{"formula": "ZrLuYP₃", "sg": "Cmcm", "xc": "PBEsol", "remark": "doubtful: it relaxed to a cell whose proportions differ from the given one's by over 8%", "longitudinal acoustic velocity (polycrystalline average) [km/s]": 5.800, "transverse sound velocity vt of the polycrystalline aggregate [km/s]": 3.460, "θD from elastic constants [K]": 421.3}